First-principles data

(001) NaBiSe2 surface (space group Fd-3m), 15.1 Å thick by PBE => ionisation energy 4.9 eV